## Y-doped Σ7 (321)[-111] symmetric tilt grain boundary in bcc Mo, one impurity atom per 0.93 nm²
GGA-PBEsol results
remark: only its sign in r2SCAN was checked against measurements
Rice-Wang change in the work of separation per solute atom (negative if embrittling) (solute left where the cleavage finds it): -0.83 eV

## substitutional Cu on the Ni sublattice at the NiAl(110)/N-terminated wurtzite AlN(000-1) coincidence interface, 1 solute per 0.93 nm², 8:11 surface unit cell match, twist angle 12.4°, AlN strain 3.7% and -2.7%
r²SCAN results
remark: this method missed its lab check; an idealized interface, with no sites tried inside the AlN; the conductor would break within itself first; includes a transfer of charge that parted faces wouldn't have
Rice-Wang change in the work of separation per solute atom (negative if embrittling) (solute on the AlN fracture surface): 0.13 eV
change in the work of separation per area (solute on the AlN fracture surface): 0.02 J/m²

## Mn at the coincidence interface of Mo(110) with Ru(0001), one solute atom per 1.05 nm², matched at 15:16 surface cells, rotated by 24.7°, Ru strained by 3% and 0.9%
r²SCAN results
remark: this method missed its lab check; an idealized interface, with no sites tried inside the Ru
Rice-Wang change in the work of separation per solute atom (negative if embrittling) (solute on the Ru fracture surface): -0.18 eV
change in the work of separation per area (solute on the Ru fracture surface): -0.03 J/m²

## Zn segregant at the N-terminated Rh(111)/WC-type TaN(0001) coincidence interface, 1 solute per 1.00 nm², 16:13 surface unit cell match, twist angle 13.9°, TaN strain 1.5% and 1.5%
RPBE results
remark: the same calculation in r2SCAN missed its lab check; an idealized interface, with no sites tried inside the TaN; the fracture surfaces are metastable
Rice-Wang change in the work of separation per solute atom (negative if embrittling) (solute on the TaN fracture surface): 1.02 eV